DFT results

Fe₅Al₂C₃ (iron aluminum carbide) (space group R-3m); SevenNet-l3i5 (machine-learned potential); bulk modulus K 181 GPa
CaTlInPbCl6 (space group R3); PET-OMat-S (machine-learned potential); bulk modulus K 21 GPa